3C-SiC (F-43m), interstitial P; r2SCAN meta-GGA (remark: the guest may have taken a host atom's site); distance from the P atom to its nearest neighbour, C (charge +5): 1.75 Å; distance from the P atom to its nearest neighbour, C (charge +3): 1.78 Å